{"formula": "Ca/Ti co-substituted AlN in the layered hexagonal phase, kept flat, with cation-site fractions of 16.7% and 16.7%, respectively", "case": "stress-free, one quasi-random Al32Ca8Ti8N48 cell", "xc": "HSE06 on r2SCAN+rVV10 geometries", "remark": "not checked against measurements", "energy relative to the wurtzite phase [meV per formula unit]": 172.6}
{"formula": "cubic zinc-blende AlN with 25% of the cations substituted by Mg and 25% by Ti", "case": "stress-free, one quasi-random Al24Mg12Ti12N48 cell", "xc": "r²SCAN", "remark": "not checked against measurements", "energy relative to the wurtzite phase [meV per formula unit]": 84.1}
{"formula": "zinc blende GaN with O on 12.5% of the anion sites and compensating vacancies on 4.17% of the cation sites", "case": "stress-free, Ga46N42O6 cell", "xc": "r2SCAN+rVV10", "remark": "not checked against measurements", "energy relative to the wurtzite phase [meV per formula unit]": 22.5}
{"formula": "B1-phase Al0.75Sc0.25N with Gd occupying 4.17% of cation sites", "case": "stress-free, one quasi-random Al34Sc12Gd2N48 cell", "xc": "r2SCAN+rVV10", "remark": "this method missed its lab check", "energy relative to the wurtzite phase [meV per formula unit]": 217.8}
{"formula": "B1-phase AlN with Y occupying 16.7% of cation sites", "case": "stress-free, one quasi-random Al40Y8N48 cell", "xc": "LDA", "remark": "the same calculation in r2SCAN+rVV10 missed its lab check", "energy relative to the wurtzite phase [meV per formula unit]": 173.0}
{"formula": "layered hexagonal (held flat) AlN with Zn on 4.17% of the cation sites and Ta on 2.08% of the cation sites", "case": "stress-free, one quasi-random Al45Zn2TaN48 cell", "xc": "LDA", "remark": "not checked against measurements", "energy relative to the wurtzite phase [meV per formula unit]": 173.4}
{"formula": "layered-hexagonal ZnO with zero layer buckling imposed", "case": "stress-free", "xc": "RPA@r2SCAN on r2SCAN+rVV10 geometries", "remark": "not checked against measurements", "energy relative to the wurtzite phase [meV per formula unit]": 106.7}
{"formula": "zinc blende AlN doped with 4.17% Dy on the cation sites", "case": "stress-free, one quasi-random Al46Dy2N48 cell", "xc": "HSE06 on r2SCAN+rVV10 geometries", "remark": "not checked against measurements", "energy relative to the wurtzite phase [meV per formula unit]": 59.3}
{"formula": "zinc blende AlN with Sc on 27.1% of the cation sites", "case": "stress-free, one quasi-random Al35Sc13N48 cell", "xc": "r2SCAN+rVV10", "remark": "not checked against measurements", "energy relative to the wurtzite phase [meV per formula unit]": 99.0}
{"formula": "zinc blende Al0.83Sc0.17N doped with 16.7% In on the cation sites", "case": "stress-free, one quasi-random Al32Sc8In8N48 cell", "xc": "LDA", "remark": "not checked against measurements", "energy relative to the wurtzite phase [meV per formula unit]": 54.5}
{"formula": "rock salt GaN with Zn on 4.17% of the cation sites and Zr on 4.17% of the cation sites", "case": "stress-free, one quasi-random Ga44Zn2Zr2N48 cell", "xc": "LDA", "remark": "the same calculation in r2SCAN+rVV10 missed its lab check", "energy relative to the wurtzite phase [meV per formula unit]": 781.7}
{"formula": "B1-phase Al0.75Sc0.25N with Y occupying 8.33% of cation sites", "case": "stress-free, one quasi-random Al32Sc12Y4N48 cell", "xc": "r²SCAN", "remark": "the same calculation in r2SCAN+rVV10 missed its lab check", "energy relative to the wurtzite phase [meV per formula unit]": 228.5}
{"formula": "zinc blende AlN doped with 4.17% B on the cation sites", "case": "stress-free, one quasi-random Al46B2N48 cell", "xc": "HSE06 on r2SCAN+rVV10 geometries", "remark": "not checked against measurements", "energy relative to the wurtzite phase [meV per formula unit]": 50.4}
{"formula": "zinc blende Ga0.75Sc0.25N with La on 8.33% of the cation sites", "case": "stress-free, one quasi-random Ga32Sc12La4N48 cell", "xc": "GGA-PBEsol", "remark": "not checked against measurements", "energy relative to the wurtzite phase [meV per formula unit]": 56.2}
{"formula": "rock salt-type GaN:Mg,Si (4.17% Mg, 4.17% Si, relative to all cations)", "case": "stress-free, one quasi-random Ga44Mg2Si2N48 cell", "xc": "r²SCAN", "remark": "the same calculation in r2SCAN+rVV10 missed its lab check", "energy relative to the wurtzite phase [meV per formula unit]": 896.2}
{"formula": "rock-salt Al0.67Sc0.33N with 12.5% of the cations replaced by Be and 4.17% of the N atoms removed for charge neutrality", "case": "stress-free, one quasi-random Al26Sc16Be6N46 cell", "xc": "r²SCAN", "remark": "the same calculation in r2SCAN+rVV10 missed its lab check", "energy relative to the wurtzite phase [meV per formula unit]": 118.1}